Task: estimate the HSE06 result for As1 Hg2 K2 Sb1(11-20) surface (P3m1) (7.0 Å film).
Answer: ionization energy 4.25 eV

Q: What does sX-LDA give for As1 Bi1 In2(110) surface (I-42d) (6.9 Å film)?
A: The ionization energy is 4.78 eV.

Q: What does HSE06 give for a sheet of ZrS2?
A: The ionization energy is 7.15 eV.

Task: estimate the LDA result for an ultrathin sheet of Ag1 Cr1 F1 O3 (C2/m) (1 layer).
Answer: ionization energy 7.47 eV

Q: What does HSE06+D3 give for a sheet of BiSbTe3 (Pmn21) (1 layer)?
A: The ionization energy is 5.30 eV.

Q: What does GGA-PBEsol give for Ga1 N1 O1 Zn1(010) surface (Pmc2_1) (11.2 Å film)?
A: The ionization energy is 5.92 eV.

Task: estimate the HSE06 result for ordered Mg0.5Cd0.5S(100) surface (P-4m2) (18.3 Å film).
Answer: ionization energy 6.72 eV

Task: estimate the HSE06 result for the (11-20) surface of MgCd2Se2Te (P3m1) (6.6 Å film).
Answer: ionization energy 6.11 eV

Task: estimate the r²SCAN result for Br1 N3 Pb1(010) surface (Pnma) (4.2 Å film).
Answer: ionization energy 6.56 eV

Task: estimate the GGA-PBEsol result for a thin (11-20)-oriented layer of Br1 Li1 (about 8 Å thick, with I for the outermost Br).
Answer: ionization energy 6.79 eV

Task: estimate the GGA-PBEsol result for Ge2 Sc2 Te5(010) surface (Cm) (5.8 Å film).
Answer: ionization energy 4.90 eV

Task: estimate the r²SCAN result for S2 Se1 Zn3(10-10) surface (P31m) (17.3 Å film).
Answer: ionization energy 6.16 eV

Q: What does r²SCAN+D3(BJ) give for an ultrathin sheet of Se10 Sn2 Ti2 Zr1 (C2/m) (2 layers)?
A: The ionization energy is 5.88 eV.

Q: What does HSE06 give for O3 P1 Tl1(001) surface (P2_1/c) (6.0 Å film)?
A: The ionization energy is 7.52 eV.

Q: What does LDA give for Al3 Ga1 In1 P5(11-20) surface (R3m) (3.9 Å film)?
A: The ionization energy is 5.86 eV.

Q: What does HSE06+D3(BJ) give for a sheet of N2SI2 (P21/c) (2 layers)?
A: The ionization energy is 6.19 eV.